Simulation summary

Calculations on the (211) face of A15 SnNb3 (Pm-3n) (terminated by Nb over NbSn) with r²SCAN yield a surface energy of 2.0 J/m2.

Calculations on the (100) surface of PdIn (Pm-3m) (ending in half a plane of In over Pd) with r²SCAN yield a surface energy of 1.2 J/m2.

With r²SCAN, we obtain for the (001) face of magnesium platinum arsenide MgPt5As (P4/mmm) (terminated by a half layer of As over 2 Pt) a surface energy of 1.2 J/m2.

Calculations on the (001) face of cesium silver bromide CsAgBr2 (Cmcm) (terminated by CsAgBr2 over CsAgBr2) with r2SCAN+rVV10 yield a surface energy of 0.2 J/m2.

With r²SCAN, we obtain for the (10-10) face of TaGa3Ca3Si2O14 (P321) (terminated by O over Ca) a surface energy of 1.1 J/m2.

With r²SCAN, we obtain for the (111) face of copper silicide Cu3Si (Pm-3m) (terminated by Cu3Si over Cu3Si) a surface energy of 1.2 J/m2.

Calculations on the (010) face of magnesium tungsten nitride Mg3WN4 (Pmn21) (terminated by Mg2N2 over MgWN) with r²SCAN yield a surface energy of 1.2 J/m2.

With r²SCAN, we obtain for the (100) surface of Sr4AlNbO8 (P21/c) (ending in Sr over O) a surface energy of 0.9 J/m2.